DFT results

With r2SCAN+rVV10, we obtain for wurtzite GaN doped with 4.17% B on the cation sites ((0001) film at -3% biaxial strain, one quasi-random Ga46B2N48 cell, uniform polarization reversal through the layered hexagonal structure) a spontaneous polarisation along c, taken as half the switched charge of 149.5 μC/cm2, an average anion displacement relative to the cations of 1.366 Å and an effective charge per anion over the polarisation reversal path of -2.88 e.

With r2SCAN-D4//ωB97X-D3(BJ), we obtain for the gas-phase ion-pair formation e⁻ + Ru(CO)(CNMe) → Ru(CNMe)⁻ + CO⁺ + e⁻ (CNMe: methyl isocyanide) (remark: not checked against measurements; a ground state's spin is unsure) a thermochemical threshold E_th(0 K) of 15.13 eV.